[RPBE//rev-vdW-DF2] the reaction cyclo[CCHCHCHCHCH]* → cyclo[CCCHCHCHCH]* + H* on Mo(321): transition-state energy relative to the adsorbed reactant = 0.51 eV
[RPBE//rev-vdW-DF2] elementary step CCH2CH2C* + * → CCH2CHC* + H* on Ru(0001): transition-state energy relative to the adsorbed reactant = 0.67 eV